With r2SCAN, we obtain for Sn8AlPd40Sc7 (I4/mmm, tetragonal) a formation energy of -0.69 eV per atom.

Calculations on IrNiSb2 (P-3m1, trigonal) with optB86b-vdW yield a formation energy of -0.22 eV per atom.

Calculations on Ga2Li2Ge2Si8Se2S (P-3m1, trigonal) with r2SCAN+rVV10 yield a formation energy of -0.39 eV per atom.

Calculations on Ga9Ge2BiAs6 (Imm2, orthorhombic) with r2SCAN yield a formation energy of -0.25 eV per atom.